DFT results

monoclinic Na2MnRh2S6 (C2/m) | r²SCAN | magnetic moment: 0.00 Bohr magnetons per atom
tetragonal CaPdF4 (I4/mcm) | r²SCAN | bulk modulus B: 86 GPa
triclinic C14H15N5S (P-1) | r2SCAN+rVV10 shifted to the HSE06 gap | principal refractive index at 589 nm (37° from b): 1.59 | refractive index at 589 nm for light polarized at 39° to a: 2.08 | index of refraction at 589 nm for light polarized 49° from the c-axis: 3.07
triclinic BaCaLaBiO6 (P-1) | r2SCAN shifted to the HSE06 gap | direct absorption edge (α = 1 μm⁻¹): 3.95 eV | calculated offset of the absorption onset above the band gap: 0.52 eV | direct absorption edge (α = 10 μm⁻¹): 4.16 eV | direct optical absorption coefficient α at λ = 589 nm: 0.00 per μm | theoretical maximum power conversion efficiency of a 0.5 μm thick solar cell from direct absorption: 0.1 %